Computed values

## alpha-alumina (R-3c, No. 167), pair made of Ca replacing Al and Cl replacing O, charge +2, spin 1, about C1 symmetry, nucleus: Al with 6 O at 1.78 to 2.24 Å, 2.24 Å from the atom with the most spin
PBEsol on HSE06 geometries results
²⁷Al CQ: -7.67 MHz
spin-up minus spin-down electron count in the atom's Voronoi cell: -0.002 electrons

## 2H-aluminum nitride, pair made of C replacing N and Ca replacing Al, charge -1, spin 1/2, about C3v symmetry, nucleus: Al with 4 N at 1.87 to 1.89 Å, 4.16 Å from the atom with the most spin, mean of 6 alike
r²SCAN on HSE06 geometries results
remark: the sign means little, as η is near 1
²⁷Al CQ: 1.43 MHz

## zircon-type ZrSiO4, pair made of Al replacing Si and F replacing O, charge -1, spin 1/2, about Cs symmetry, nucleus: Al with 3 O at 1.70 to 1.71 Å and 1 F at 1.74 Å, part of the defect, 3.86 Å from the atom with the most spin
HSE06 results
remark: the sign means little, as η is near 1
²⁷Al CQ: 14.7 MHz
electric field gradient asymmetry parameter: 0.90

## 4H-silicon carbide, pair made of Al replacing Si and Be replacing Si, 4H polytype, charge -1, spin 1, on the hexagonal site of Si and the hexagonal site of Si, about C1 symmetry, nucleus: Al with 4 C at 1.96 to 2.01 Å, part of the defect, 3.63 Å from the atom with the most spin
DD-PBE0 on HSE06 geometries results
remark: the ground state is unsure
²⁷Al CQ: 6.35 MHz
spin-up minus spin-down electron count in the atom's Voronoi cell: 0.032 electrons